Calculated properties

crystal	space group	system	functional	result
Sr₂Fe₂OSe₂F₂	I4/mmm	(100) face, 4.0 Å slab	PBEsol+DMFT	maximum dynamically screened moment of a d shell in the paramagnetic state 3.802 μ_B; largest instantaneous d-shell magnetic moment 3.831 μ_B
CaNiPN	P4/nmm	(100) face, 5.4 Å slab	PBEsol+DMFT	maximum dynamically screened moment of a d shell in the paramagnetic state 0.029 μ_B; largest instantaneous d-shell magnetic moment 0.729 μ_B; mass enhancement factor 1.022
cobalt germanide CoGe	Pnma	(001) face, 12.1 Å slab	PBEsol+DMFT	maximum dynamically screened moment of a d shell in the paramagnetic state 0.320 μ_B; largest instantaneous d-shell magnetic moment 1.405 μ_B; mass enhancement factor 1.451
Co3Ag2Al	C2/m	-	PBEsol+DMFT	maximum dynamically screened moment of a d shell in the paramagnetic state 1.082 μ_B; largest instantaneous d-shell magnetic moment 1.669 μ_B; mass enhancement factor 2.817